Q: What does r2SCAN give for YMgPd4Ga2 (R-3m, no. 166)?
A: The width of the energy range where the principal components of Re ε differ in sign is 0.00 eV and the absorptive part ε2 of the interband dielectric function averaged from 800 to 2500 nm is 22.

Q: What does r2SCAN+rVV10 give for CeP2S6 (P42/m, no. 84)?
A: The energy separation ΔE to the next valence band is 0.00 eV.